| Compound | Space group | Functional | Result |
|---|---|---|---|
| Gd3PtAu2In | Pnma | PBE+U | mean atomic volume 23.9 A^3/atom |
| K2Na3I5 | I4/mmm | HSE06 hybrid DFT | calculated lowest direct bandgap 4.681 eV |
| WTiS2Se2 | P-6m2 | GFN1-xTB (tight binding) | lowest ω_opt(Γ) (< 0 if imaginary) 15.82 cm^-1 |
| Co2SnSi | Imm2 | WC | calculated energy gap 0.00 eV |